{"compound": "complex of WH(O)Cl3 with AlH2Cl formed when WOCl4 and AlH3 exchange ligands in the gas phase", "system": "singlet spin state", "method": "PBE0-D3(BJ)//ωB97X-D3(BJ)", "remark": "not checked against measurements", "ΔH(298 K) relative to separated reactants [kJ mol⁻¹]": -172.8}
{"compound": "H_i in a-In-Ga-O (In:Ga = 1:5)", "method": "DD-PBE0", "remark": "a learned potential made the glass; leaves out levels buried in the valence band", "σ of the occupied KS level of H over sites, charge -1 [eV]": 0.22}
{"compound": "clean (110) facet of W", "system": "reaction Mo(CO)6 → Mo(CO)6* (between the inhibitors) at a full inhibitor layer of isopropanol (bound by iPrOH → C3H7O* + ½ H2; 4.0 per nm²), 1.48 nm² periodic slab, gas held at 10 Pa", "method": "transition-state theory on optB88-vdW//r2SCAN+rVV10", "remark": "not checked against measurements; from a constrained structure, not a true saddle; the inhibitors move aside, over an unknown barrier; the top may be a constrained point on the way into the layer; with estimated vibrations", "log10 of the net rate per site in s⁻¹ at 150 °C, ignoring competing reactions": -13.2, "log10 of the net rate per site in s⁻¹ at 250 °C, ignoring competing reactions": -11.1, "log10 of the net rate per site in s⁻¹ at 350 °C, ignoring competing reactions": -9.6}
{"compound": "Au5/Pt(111)", "system": "lowest-energy structure found, unreacted with the surface", "method": "r2SCAN+rVV10", "remark": "this method missed its lab check; a larger cell may hold a lower, longer shape; the program warned about an electronic state", "energy released per atom when isolated adatoms aggregate into the cluster (positive if exothermic) [eV]": 0.27, "binding energy of one atom to the rest of the adsorbed cluster, relative to an isolated adatom (positive if bound) [eV]": 0.45, "excess energy per atom relative to the bulk metal [eV]": 0.19, "binding energy per atom relative to free atoms (positive = bound) [eV]": 3.62, "fragmentation energy into adsorbed clusters of 3 and 2 atoms [eV]": 0.67}
{"compound": "(110) 180° domain wall in orthorhombic Pca21 Zr0.75Hf0.25O2", "system": "a twin that exchanges a and b, by the operation (b,-a,-c), cations ordered with one Hf in each 12-atom cell", "method": "PBEsol", "remark": "not checked against measurements", "polarisation change across the wall, with oxygen remaining in its cation tetrahedron [μC cm⁻²]": 108.9}
{"compound": "uncovered (111) face of iridium", "system": "Hf atom (in HfI3; bonded to 3 I, and to 3 Ir of the surface) of reacted HfI4 (split into HfI3 (on Ir) and I (on Ir)), surface coverage 0.98 nm⁻²", "method": "RPBE ΔSCF on r2SCAN+rVV10 geometries", "remark": "not checked against measurements; other products may be lower; less sure for a transition metal in a compound", "hafnium 4f7/2 core-electron binding energy shift (ΔCEBE) from Hf bonded to 4 I in gaseous HfI4, after addition of the work function of the surface without adsorbate [eV]": -2.27}
{"compound": "polar orthorhombic (Pca21) HfO2", "system": "(111) growth plane, +2% biaxial strain", "method": "r2SCAN", "remark": "not checked against measurements", "average low-frequency dielectric constant at constant strain": 24.2, "static dielectric constant normal to the film at fixed strain": 22.3, "direction-averaged optical permittivity": 4.69, "κ along the long axis a (static, fixed strain)": 20.3, "ε22^S (static)": 26.7, "static dielectric tensor component ε33 at fixed strain, with 3 along the polar axis c": 25.4}
{"compound": "calcium difluoride (CaF2)", "space_group": "Fm-3m", "system": "CaF2 prototype, tensile axis ∥ [110], all other σij = 0", "method": "r2SCAN", "remark": "past the first instability in r2SCAN", "minimum eigenvalue of the acoustic tensor at 12.5% tensile strain [GPa]": 7.2, "minimum eigenvalue of the acoustic tensor at 20% tensile strain [GPa]": -12.6}
{"compound": "ordered Hf0.5Zr0.5O2", "space_group": "Pc", "system": "Y_Zr–H_i complex, polar orthorhombic phase, Hf and Zr in alternate (001) planes, charge 0, C1 symmetry, local vibrational mode: the highest of 3, mainly a stretch of O-H", "method": "r2SCAN", "wave number within the harmonic approximation [1/cm]": 3574, "ω_harm (defect H → D) [1/cm]": 2599, "harmonic vibrational frequency with ¹⁸O substituted for ¹⁶O at an O site 0.97 Å from the defect H atom [1/cm]": 3563}
{"compound": "wurtzite gallium mononitride", "space_group": "P63mc", "system": "point defect F_N, charge-neutral defect, F relaxed from the lattice site to an interstitial-like position next to a vacancy", "method": "r2SCAN", "remark": "rough, as an atom is too loosely held to be harmonic", "minimum principal value of the onsite force-constant tensor Φii of the fluorine atom [eV/Å²]": 2.9, "intermediate principal on-site spring constant k_mid of fluorine [eV/Å²]": 7.0, "on-site IFC of F (stiffest axis) [eV/Å²]": 13.2}
{"compound": "the Σ3 (22-1)/(001)[1-10] asymmetric tilt grain boundary in rock-salt TiC", "method": "LAK + Landauer transport", "remark": "the same calculation in r2SCAN missed its lab check on pure metals' clean boundaries", "ASR (area-specific resistance) [fΩ m²]": 24.4, "mean reflection coefficient for electrons arriving from the (22-1) grain [%]": 89.1, "mean reflection coefficient for electrons arriving from the (001) grain [%]": 88.1, "Landauer conductance per unit area [×10¹⁵ S/m²]": 0.03635}
{"compound": "amorphous phase of In-Ga-Zn-O with 5:1:3 cation stoichiometry", "system": "O atom (bonded to 3 In and 1 Zn at 1.99 to 2.27 Å), sample 1, generated by quenching, no defect introduced", "method": "HSE06 on r2SCAN geometries", "remark": "such values missed their lab check; a learned potential made the glass", "¹⁷O quadrupole coupling C_Q (eQV_zz/h) [MHz]": -2.49}
{"compound": "alpha-cristobalite SiO2 (101) surface, single silanol coverage 4.9 /nm²", "system": "reaction O-Mg(C5H5)* + H2O → O-Mg(OH)* + CpH (co-reactant's ligand exchange; following O-H* + MgCp2 → O-Mg(C5H5)* + CpH; the grafted Mg is bonded to one O and one OH of the surface), cell cross-section 1.63 nm² parallel to the surface", "method": "r2SCAN+rVV10", "r(Mg-O), bond formed, in the product geometry [angstrom]": 1.84}
{"compound": "aluminium arsenide (AlAs)", "space_group": "F-43m", "system": "coherent twin boundary with (111) as the twin plane, ortho-twin, ε⊥ = −3%, work term at constant σ⊥ included", "method": "LDA on r2SCAN geometries", "−eΔφ across the fault, going toward the cation face (φ = electrostatic potential) [eV]": 0.034}
{"compound": "uncovered (111) face of copper", "system": "band of the bend of CH bonded to two C (mixed with the bend of CH bonded to two C and Cu; bend of NH bonded to C and two Cu; the 2nd highest in wavenumber of 8 such; one mode per cell) at the reacting site after the step aniline → NHPh* + H* (aniline dissociates at a bond to H), cell covering 0.9 square nanometres", "method": "rev-vdW-DF2", "remark": "such values missed their lab check in r2SCAN+rVV10; the product may have lower forms", "wave number (harmonic) [1/cm]": 1292}
{"compound": "zinc-blende GaP", "space_group": "F-43m", "system": "Sn on Ga's site, charge +1, no free-carrier scattering, 1e20 defects/cm³", "method": "HSE06 (partly with r2SCAN force constants) + T-matrix and Boltzmann transport", "remark": "the same calculation in r2SCAN missed its lab check on dopants that give free carriers", "κ_lat at 300 K with the defects modeled as pure mass disorder [W/(m K)]": 62.9}
{"compound": "one titanium atom on an unsupported 1H-WSe2 monolayer with two neighbouring selenium vacancies on the upper side", "system": "adsorbed from above, 79-atom sheet supercell", "method": "HSE06+rVV10 on r2SCAN+rVV10 geometries", "top filled electronic level, measured from the vacuum level on the side where the atom sits [eV]": -5.30, "lowest unoccupied molecular orbital (LUMO) energy with respect to the vacuum on the atom's side of the sheet [eV]": -3.80}
{"compound": "clean TiN(100) surface", "system": "C atom (bonded to 3 H and Si; one of 3 alike) of intact adsorbed SiMe3Cl, surface coverage 0.86 nm⁻²", "method": "RPBE ΔSCF on r2SCAN+rVV10 geometries", "remark": "not checked against measurements; at best metastable, as a reacted form is lower; the hole is probably overscreened in this small cell", "C 1s XPS chemical shift vs. C bonded to 3 H and Si in TMCS vapor with the work function of the adsorbate-free surface added [eV]": -1.74}
{"compound": "Gd-substituted polar orthorhombic ZrO2 with Gd on 6.25% of cation sites and 1.56% of the O sites vacant to compensate it", "system": "(001) film, εxx = εyy = +2%, single SQS cell (Zr30Gd2O63), lowest unconstrained switching pathway found, 32 f.u. switched", "method": "r2SCAN", "remark": "not checked against measurements; the path passes a structure below both polar states", "transition-state energy for polarization switching, relative to the initial polar state [meV per formula unit]": 7.2}
{"compound": "CeCo4B4-type LuRh4B4", "system": "cell and coordinates from the r²SCAN meta-GGA", "method": "r2SCAN + Boltzmann transport with a constant relaxation time", "remark": "this method missed its lab check on Hall coefficients for a constant mean free path", "ordinary RH at 295 K (H ∥ a, low-field limit, negative if electron-like) [×10⁻¹⁰ m³/C]": -0.454, "ordinary Hall coefficient R0 in the low-field limit (T = 295 K, H ∥ c, negative for electrons) [×10⁻¹⁰ m³/C]": -2.58, "295 K ordinary Hall coeff. (low field, avg. over directions, − for electrons, + for holes) [×10⁻¹⁰ m³/C]": -1.16}
{"compound": "Co(acac)2 adsorbed on Si-terminated CoSi2(111) precovered with 4.0 Si per nm²", "system": "1.49 nm² cell, acac: acetylacetonate", "method": "rev-vdW-DF2", "remark": "this method missed its lab check on clean surfaces", "adsorption energy, with more negative values meaning stronger binding [eV]": -2.09}
{"compound": "the aqueous equilibrium [Pt(H2O)4]²⁺ + C5H7O2⁻ ⇌ [Pt(C5H7O2)(H2O)2]⁺ + 2 H2O", "system": "ligand, in any protonation state: acetylacetonate", "method": "DLPNO-CCSD(T)/CBS//B3LYP-D4 plus ωB97M-V/SMD solvation with no outer waters", "remark": "the same calculation in ωB97M-V/SMD missed its lab check; the method's mean absolute error on like measurements is 9.5 log units", "lg K for complex formation at 25 °C": 30.1}
{"compound": "an O vacancy in amorphous Ga-Zn oxide (Ga:Zn = 1:2)", "system": "156-atom sample no. 7", "method": "r2SCAN + transition-state theory", "remark": "a learned potential made the glass; not checked against measurements; corrected for the glass's own relaxation", "activation energy for defect diffusion (charge +2, 100–400 °C) [eV]": 1.32, "log10 of the Arrhenius prefactor of the diffusivity in cm²/s for charge +2 between 100 and 400 °C": -0.7}
{"compound": "Si vacancy near the interface of HfO2/SiO2 on Si0.75Ge0.25(001) strained to Si", "system": "1.7 Å into the Si0.75Ge0.25 from interface 1, the upper (001) face of Si0.75Ge0.25 against SiO2, at a site bonded to 1 Ge + 3 Si", "method": "HSE06", "remark": "one site in one model; a metastable level; a nearby site is lower; a lower state of another sort isn't counted; includes a wider rearrangement of the stack; this method missed its lab check", "vertical charge transition level above the Si0.75Ge0.25 VBM (charge 0 → -1) [eV]": 0.58, "Franck-Condon relaxation energy in charge state -1 after the vertical transition from 0 [eV]": 0.18, "vertical charge transition level above the Si0.75Ge0.25 VBM (charge -1 → 0) [eV]": 0.21, "Franck-Condon relaxation energy in charge state 0 after the vertical transition from -1 [eV]": 0.19, "mass-weighted distortion ΔQ (0/-1) [amu^½ Å]": 2.6}
{"compound": "the gas-phase reaction NbI4 → NbI3 + I", "method": "RPBE//PBE0-D3(BJ)", "remark": "not checked against measurements", "molar reaction enthalpy at 298 K [kJ mol⁻¹]": 254.3}
{"compound": "anatase cell of 8 TiO2 units with 2 Ga and 1 Mo occupying Ti positions", "system": "energetically preferred among the configurations studied, no residual stress, space group No. 8 (Cm), a ≤ b (ideal anatase host axes), monodomain at 0 K with strain held fixed", "method": "PBEsol", "remark": "the same calculation in r2SCAN+rVV10 missed its lab check", "differential permittivity along b averaged over fields from −1 to +1 MV/cm": 45.3, "induced polarisation along the b axis at 1 MV/cm, in the stiffer sense [μC cm⁻²]": 3.85, "dielectric energy density at 1 MV/cm applied in the less easily polarised sense of the b axis [J/cm³]": 1.89, "field-induced polarization at 1 MV/cm along b in the softer sense [μC cm⁻²]": 4.00, "energy storage density at 1 MV/cm along b, in the softer direction [J/cm³]": 1.98}
{"compound": "solid Al(NMe3)H3", "system": "hypothetical R3m molecular crystal with the packing of its Ga counterpart, primitive cell with Z = 1", "method": "rev-vdW-DF2", "remark": "this method missed its lab check on differences between like compounds; probably too high, as the crystal has no thermal expansion or disorder; the crystal has an imaginary mode", "entropy of sublimation at 298 K and 1 bar [J/(mol K)]": 150}
{"compound": "thermal ALD of Mo on Mo(321) using MoCl4 and H2", "system": "doses: 10 Pa for 2 s then 100 Pa for 10 s, with 5 s purges", "method": "a mean-field microkinetic model on rev-vdW-DF2 (worse than guessing on published processes)", "remark": "this model missed its lab check; depends on steps whose barriers are unknown; every site acts as a step edge in the model; no growth of Mo, with solid MoCl2 favoured; that may be false, as this functional puts deposition too far uphill", "net areal density of Mo atoms added per cycle at 200 °C [atoms/nm²]": 0.00}
{"compound": "diamond cubic elemental silicon", "space_group": "Fd-3m", "system": "Au_Si–H_i complex, charge -1, spin 1/2, about C1 symmetry, nucleus: Au with 1 H at 1.62 Å and 4 Si at 2.39 to 2.45 Å, part of the defect, 2.45 Å from the atom with the most spin", "method": "r2SCAN on HSE06 geometries", "spin density integrated over the atom's Voronoi cell [electrons]": 0.155}
{"compound": "one Ti atom on free-standing monolayer 1T-ZrS2 with one S vacancy in the upper face", "method": "r2SCAN+rVV10", "remark": "not checked against measurements; may not be converged; a trap on the path costs more to leave; from below, a trap on the path costs more to leave", "activation energy for passing through the sheet from above, starting from the landing site [eV]": 1.22, "Ea for penetration of the sheet from below, from the landing site [eV]": 2.00}
{"compound": "gas-phase dissociative electron attachment e⁻ + AlMe3(SMe2) → AlMe2(SMe2) + CH3⁻", "method": "ωB97M-V//ωB97X-D3(BJ)", "remark": "not checked against measurements", "thermochemical onset at 0 K [eV]": 3.69}
{"compound": "reaction Co(EtCp)* → Co(cyclo[C(CHCH3)CHCHCHCH])* + H* on Al/Co-terminated CoAl(110)", "method": "harmonic transition-state theory on rev-vdW-DF2", "remark": "this method missed its lab check on barriers; the program warned about an electronic state", "log10(k1/s⁻¹), forward step, T = 200 °C": 7.2, "log10(k1/s⁻¹), forward step, T = 300 °C": 8.2, "log10(k1/s⁻¹), forward step, T = 400 °C": 8.9, "lg(k_rev/s⁻¹) at 300 °C, site-normalised, unit coverages": 5.5}